Simulation summary

With optB88-vdW, we obtain for C16H4F6P2Se2 (space group P-1) (under 3 GPa) a hole effective mass (harmonic mean over directions) of 1.759 m₀. With PET-OMat-S (machine-learned potential), we obtain for intermetallic Ru2NiAl2 (space group I4mm) a volume per atom of 13.1 Å³/atom. With B1WC, we obtain for BiSbS4 (space group P1) (P1-ordered, unlike-pair fraction 50%) (remark: doubtful: it includes the strain energy of another functional's geometry) a total-energy difference E − E(ordered Cm) of 0.183 meV per atom. Calculations on potassium sodium niobium oxide (K3NaNb4O12) (space group Im-3m) with GGA-PBEsol yield a computed energy band gap of 1.54 eV. Calculations on AgAlSiO4 (space group I-4) with MACE-MPA-0 (machine-learned potential) yield a volume per atom of 14.3 Å³/atom. Calculations on cadmium mercury sulfide (CdHg3S4) (space group R3m) (+1.6% strain applied along the [1-100] axis) with PBEsol+D3(BJ) yield an E_strain of 0.662 meV per atom and an applied uniaxial stress (σ > 0 for tension) of 0.564 GPa. Calculations on stillwellite-type PbBPO5 (under 3 GPa) with HSE yield a dilatation ΔV/V of -2.849 %. With MACE-MPA-0 (machine-learned potential), we obtain for Hf2MoSiC4 (space group P3m1) a ΔHf of 0.01 eV per atom. Calculations on sodium chloride (NaCl3) (space group R-3m) with MS1 (remark: doubtful) yield a hole effective mass (harmonic mean over directions) of 2.483 m₀. With revTPSS, we obtain for tungsten tantalum vanadium carbide (WTa2VC3) (space group R3m) an electronic density of states near the Fermi level (within about 0.2 eV) of 0.426 states/eV per atom. With rev-vdW-DF2+SOC, we obtain for molybdenum manganese telluride (MoMn3Te8) (space group R-3m) a net spin moment of 0.74 μ_B/atom. With GGA-PBEsol, we obtain for zinc telluride (ZnTe) (space group P6_3/mmc) (starting from the NiAs-type structure) a computed energy band gap of 0.00 eV. Measurements on ZnTe (zincblende, F-43m) find a band gap of 2.3 eV. With r²SCAN-L, we obtain for VPt3 (space group Pm-3m) (+1% biaxial strain in the (001) plane) an electronic density of states near the Fermi level (within about 0.2 eV) of 1.085 states/eV per atom, a degree of spin polarisation around EF of 66.70 %, a highest spin moment of any atom of 1.559 Bohr magnetons, an E_strain of 2.016 meV per atom and a ⟨σ∥⟩ (tension positive) of 3.010 GPa. When unstrained VPt3 (phase not stated) is measured, the ordered moment is 1 μB (for V, 1.7 K, atomically ordered). Calculations on cesium rhenium chloride (Cs2ReCl6) (space group Fm-3m) with GW (G0W0@r²SCAN) yield a computed energy band gap of 3.88 eV. With MACE-MPA-0 (machine-learned potential), we obtain for plutonium antimonide (PuSb) (space group Fm-3m) a polycrystalline shear modulus in the Voigt-Reuss-Hill approximation of 24.20 GPa, a Hill-averaged Young's modulus of 62.10 GPa, a second-order elastic constant C11 of 132.7 GPa, a second-order elastic constant C12 of 5.19 GPa, a second-order elastic constant C44 of 10.93 GPa and a Poisson's ratio (Hill) of 0.283. Calculations on NaHCl2 (space group Pnnm) (+3% strain applied along the [010] axis) with GW (G0W0@PBEsol) yield a computed energy band gap of 8.24 eV. With GGA-PBEsol, we obtain for barium iron lead oxide (Ba3Fe2PbO9) (space group P-3m1) a volume per atom of 13.1 Å³/atom. Calculations on intermetallic CoNi7 (space group P-6m2) with LDA yield a bulk modulus B0 of 255 GPa. With rVV10, we obtain for litharge (PbO) (under uniaxial strain of +2% in the [100] direction, other dimensions fixed) (remark: doubtful) a hole effective mass (harmonic mean over directions) of 2.345 m₀. Calculations on strontium titanium vanadium oxide (SrTiV2O8) (space group P-3m1) (+1.2% (11-20) biaxial strain) with GGA-PBEsol yield an E_strain of 1.333 meV per atom and a ⟨σ∥⟩ (tension positive) of 1.447 GPa. With r²SCAN, we obtain for Sc8Cd3Ag (space group C2/m) a volume per atom of 22.8 Å³/atom. With MACE-MPA-0 (machine-learned potential), we obtain for SrCaSiO4 (space group Cmcm) a lowest zone-center optical phonon frequency (negative if imaginary) of 136.4 cm-1. With B3LYP, we obtain for C2H4As4 (space group Cc) a computed Eg^dir of 2.896 eV. Calculations on intermetallic Ba3Ga4Pb2 (space group C2/m) with LDA yield an electronic density of states near the Fermi level (within about 0.2 eV) of 0.452 states/eV per atom. With HSE, we obtain for Ag3GeF7 (space group R3m) (on the lattice of Ag3TiF7) an onset of the high-absorption region (α ≥ 10/μm) of 4.434 eV, a reflectivity at 589 nm of 6.510 %, a refractive index n (λ = 589 nm) of 1.685, a 589 nm extinction coefficient of 0.000, a refractive index n (λ = 193 nm) of 1.634 and a 193 nm extinction coefficient of 0.454. With optB86b-vdW, we obtain for intermetallic CaMg5GaSn (space group C2/c) an electronic density of states near the Fermi level (within about 0.4 eV) of 0.365 states/eV per atom. Calculations on rubidium sodium gold antimonide (Rb3NaAu2Sb2) (space group Pm) with r²SCAN yield an electron effective mass of 0.35 m₀. Calculations on SnPb5S3Te3 (space group Cm) with GGA-PBEsol yield a volume per atom of 29.2 Å³/atom. With GLLB-SC, we obtain for Cd4SSe3 (space group Pmm2) an electron effective mass of 0.11 m₀. With MACE-MPA-0 (machine-learned potential), we obtain for intermetallic Ru7Ir (space group P-6m2) a lowest zone-center optical phonon frequency (negative if imaginary) of 66.05 cm-1. With GGA-PBEsol, we obtain for barium cobalt silicide (BaCo2Si) (space group P6_3/mmc) (-3.6% (0001) biaxial strain) (remark: doubtful) an out-of-plane strain ε⊥ for the (0001) orientation of 1.832 %. With r²SCAN+rVV10, we obtain for aluminum telluride (Al2Te5) (space group C2/c) a computed Eg^dir of 1.345 eV.